Computed values

| formula | symmetry | system | method | remark | result | expt. |
|---|---|---|---|---|---|---|
| AlN | F-43m, cubic | (110) surface, 9.2 Å film | PET-OMat-S (machine-learned potential) | - | surface energy 2.29 J/m2 | - |
| Cu | Fm-3m, cubic | substitutional Al (Al(Cu)), 1 in 27 | DFT (r2SCAN) | - | substitution energy -0.61 eV | - |
| TiTaRu2 | P4/mmm, tetragonal | (110) surface, 8.7 Å film | DFT (r2SCAN) | doubtful: it includes the strain energy of another functional's geometry | surface energy 2.38 J/m2 | - |
| ordered Sn0.625Ge0.375 | P-43m, cubic | - | DFT (r2SCAN) | doubtful: it includes the strain energy of another functional's geometry | energy of mixing from Ge and Sn in the Fd-3m structure 41.09 meV/atom | - |
| ordered InP0.4As0.6 | R3m, rhombohedral | (11-20) surface, 4.2 Å film | DFT (PBEsol) | - | electron affinity 3.63 eV | - |
| NaCl | - | (001)-oriented slab, about 14 Å thick, with K for the outermost Na | DFT (PBEsol) | - | mean distance to the nearest neighbour 2.802 Å; height between the outermost atoms 11.72 Å; distance from a replaced site to the nearest atom of the rest of the film 2.809 Å | - |
| ordered HfSSe0.5Te0.5 | P3m1, trigonal | Lu substitutional on Hf (Lu(Hf)) (6-fold site), 1 in 8 | DFT (r2SCAN) | - | density of states within about 0.4 eV of the Fermi level 0.196 states/eV per atom | - |
| Ru5Ni | Pmn21, orthorhombic | (100) surface, 6.8 Å film | PET-OMat-S (machine-learned potential) | - | surface energy 2.95 J/m2 | - |
| Sn2CGe | R3m, rhombohedral | (11-20) surface, 5.9 Å film | revPBE | - | theoretical smallest direct gap 0.417 eV | - |
| ordered Mg0.5Cd1.5Sn0.5Si0.5O4 | R3m, rhombohedral | - | DFT (PBEsol) | - | formation energy -1.74 eV/atom | - |
| Cs2Au2Br3Cl3 | Fmm2 | (110) surface, 4.0 Å film | DFT (PBE) | - | distance between the film's outermost nuclei 2.819 Å | - |
| Ag2Se | P212121 | (100) surface, 6.7 Å film | DFT (PBEsol) | - | surface energy 0.37 J/m2 | - |
| rhombohedral GaF3 | - | (10-10) surface, 4.3 Å film | DFT (PBE) | - | theoretical smallest direct gap 4.346 eV | bulk GaF3 (rhombohedral, R-3c): band gap = 9.6 eV |
| K | Im-3m | (110) surface, 7.4 Å film | vdW-DF2 | doubtful: the k-mesh, or the interpolation on it, may be too coarse | work function 1.36 eV | work function = 2.39 eV (single crystal, (110) face) |
| Ga2AlAs3 | Imm2 | (010) surface, 12.2 Å film | HSE06@PBE | - | theoretical band gap 1.60 eV | - |
| rhombohedral Sb | R-3m, rhombohedral | (0001) surface, 3.7 Å film | PW91+SOC | - | ionization potential 5.01 eV | - |